DFT results

## monoclinic In2F3 (C2/m, #12), (010) face, t_film = 4.3 Å
AM05 results
EA: 3.61 eV